DFT results

We ran HSE06 on r²SCAN geometries on a Zn atom (neighbours O at 1.90, 1.95 and 2.06 Å; H at 1.64 Å; nearest metal Zn at 2.82 Å; 1.64 Å from the defect) at an O vacancy holding one H (charge 0; as H on metal; the missing O was bonded to 1 Ga and 2 Zn; nearest metals Ga at 1.8 Å, Zn at 1.9 Å, Zn at 2.1 Å, Zn at 2.8 Å and Zn at 3.8 Å) in amorphous InGaZnO₄ with a low mass density of 5.24 g cm⁻³ (remark: not checked against measurements; a learned potential made the glass; it may ionize in a larger cell; the isotropic part lacks core polarization; this form is never the stable one in HSE06) and found that its isotropic ⁶⁷Zn hyperfine coupling is 38.2 MHz, its principal ⁶⁷Zn hyperfine value (smallest in size) is 34.8 MHz, its principal ⁶⁷Zn hyperfine value (middle in size) is 36.2 MHz and its principal ⁶⁷Zn hyperfine value (largest in size) is 43.7 MHz.
We ran LAK on r²SCAN geometries on a Zn atom (neighbours O at 1.87, 1.94 and 1.95 Å; nearest metal Ga at 2.74 Å; 2.77 Å from the defect) at interstitial H (charge 0; as a hydroxyl; nearest metals Ga at 2.4 Å, Zn at 2.5 Å, Ga at 2.6 Å, Zn at 2.7 Å and Zn at 2.8 Å) in Ga-Zn-O in the amorphous phase (Ga:Zn at. ratio 1:2) (remark: not checked against measurements; a learned potential made the glass; the isotropic part lacks core polarization; this form is never the stable one in HSE06) and found that its isotropic ⁶⁷Zn hyperfine coupling is 63.6 MHz, its principal ⁶⁷Zn hyperfine value (smallest in size) is 53.8 MHz, its principal ⁶⁷Zn hyperfine value (middle in size) is 58.9 MHz and its principal ⁶⁷Zn hyperfine value (largest in size) is 78.2 MHz.
We ran r²SCAN on a Zn atom (neighbours O at 1.83 and 1.85 Å; nearest metal Ga at 2.61 Å; 2.53 Å from the defect) at an O vacancy holding one H (charge 0; as H on metal; the missing O was bonded to 2 Ga and 1 Zn; nearest metals Ga at 1.8 Å, Zn at 2.0 Å, Ga at 2.4 Å, Zn at 2.5 Å and Zn at 3.1 Å) in In-Ga-Zn oxide (amorphous, 1:3:6 metal atomic ratio) (remark: not checked against measurements; a learned potential made the glass; it may ionize in a larger cell; the isotropic part lacks core polarization; this form is never the stable one in HSE06) and found that its isotropic ⁶⁷Zn hyperfine coupling is 192 MHz, its principal ⁶⁷Zn hyperfine value (smallest in size) is 175 MHz, its principal ⁶⁷Zn hyperfine value (middle in size) is 189 MHz and its principal ⁶⁷Zn hyperfine value (largest in size) is 212 MHz.
When a Zn atom (neighbours O at 1.90, 1.96, 2.00 and 2.22 Å; nearest metal Zn at 3.02 Å; 2.61 Å from the defect) at interstitial H (charge 0; as H on metal; nearest metals Ga at 1.8 Å, Zn at 2.6 Å, Zn at 2.7 Å, Ga at 2.7 Å and In at 3.1 Å) in amorphous In-Ga-Zn oxide (In:Ga:Zn = 5:1:6) is calculated with r²SCAN (remark: a learned potential made the glass; the isotropic part lacks core polarization; this form is never the stable one in HSE06), the isotropic ⁶⁷Zn hyperfine coupling is -12.1 MHz, the principal ⁶⁷Zn hyperfine value (smallest in size) is -11.6 MHz, the principal ⁶⁷Zn hyperfine value (middle in size) is -12.1 MHz and the principal ⁶⁷Zn hyperfine value (largest in size) is -12.4 MHz.
We ran r²SCAN on a Zn atom (neighbours O at 1.91, 1.95 and 2.06 Å; nearest metal Zn at 2.55 Å; 2.67 Å from the defect) with the most spin in its sphere at an O vacancy holding one H (charge 0; as H on metal; the missing O was bonded to 1 Ga and 2 Zn; nearest metals Ga at 1.6 Å, Zn at 2.1 Å, Zn at 2.9 Å, Zn at 3.1 Å and Zn at 3.5 Å) in Ga-Zn-O in the amorphous phase (Ga:Zn at. ratio 1:5) (remark: not checked against measurements; a learned potential made the glass; the isotropic part lacks core polarization; this form is never the stable one in HSE06) and found that its isotropic ⁶⁷Zn hyperfine coupling is 331 MHz, its principal ⁶⁷Zn hyperfine value (smallest in size) is 318 MHz, its principal ⁶⁷Zn hyperfine value (middle in size) is 320 MHz and its principal ⁶⁷Zn hyperfine value (largest in size) is 355 MHz.
When a Zn atom (neighbours O at 1.91, 1.91 and 1.93 Å; nearest metal Zn at 2.91 Å; 2.23 Å from the defect) at an O vacancy (charge +1; the missing O was bonded to 2 Ga and 1 Zn; nearest metals Ga at 1.8 Å, Zn at 2.2 Å, Ga at 2.9 Å, Zn at 2.9 Å and Ga at 3.2 Å) in Ga-Zn-O in the amorphous phase (Ga:Zn at. ratio 1:1) is calculated with LAK on r²SCAN geometries (remark: not checked against measurements; a learned potential made the glass; the isotropic part lacks core polarization; this form is never the stable one in HSE06), the isotropic ⁶⁷Zn hyperfine coupling is 21.5 MHz, the principal ⁶⁷Zn hyperfine value (smallest in size) is 16.1 MHz, the principal ⁶⁷Zn hyperfine value (middle in size) is 20.6 MHz and the principal ⁶⁷Zn hyperfine value (largest in size) is 27.9 MHz.
We ran r²SCAN on a Zn atom (neighbours O at 1.89, 1.95 and 1.96 Å; nearest metal Ga at 2.77 Å; 1.9 Å from the defect) at an O vacancy (charge +1; the missing O was bonded to 1 In, 1 Ga and 2 Zn; nearest metals Ga at 1.9 Å, Zn at 1.9 Å, In at 2.1 Å, Zn at 2.4 Å and In at 3.3 Å) in In-Ga-Zn oxide (amorphous, 1:1:2 metal atomic ratio) (remark: not checked against measurements; a learned potential made the glass; it may ionize in a larger cell; the isotropic part lacks core polarization; this form is never the stable one in HSE06) and found that its isotropic ⁶⁷Zn hyperfine coupling is 40.8 MHz, its principal ⁶⁷Zn hyperfine value (smallest in size) is 33.8 MHz, its principal ⁶⁷Zn hyperfine value (middle in size) is 35.4 MHz and its principal ⁶⁷Zn hyperfine value (largest in size) is 53.1 MHz.
When a Zn atom (neighbours O at 1.97, 2.00, 2.06 and 2.16 Å; H at 1.66 Å; nearest metal Zn at 2.63 Å; 1.66 Å from the defect) at interstitial H (charge 0; as H on metal; nearest metals Zn at 1.7 Å, Ga at 3.0 Å, Zn at 3.4 Å, In at 3.4 Å and In at 3.5 Å) in amorphous In-Ga-Zn oxide (In:Ga:Zn = 2:1:2) is calculated with r²SCAN (remark: a learned potential made the glass; the structure isn't a minimum in HSE06; the isotropic part lacks core polarization; this form is never the stable one in HSE06), the isotropic ⁶⁷Zn hyperfine coupling is -9.9 MHz, the principal ⁶⁷Zn hyperfine value (smallest in size) is 19.4 MHz, the principal ⁶⁷Zn hyperfine value (middle in size) is -22.7 MHz and the principal ⁶⁷Zn hyperfine value (largest in size) is -26.3 MHz.